Simulation summary

Task: estimate the G0W0@PBEsol on r2SCAN+rVV10 geometries result for tetragonal perovskite PbTiO3 (remark: not checked against measurements; functionals give different forms of the perovskite cell).
Answer: calculated Eg 3.7 eV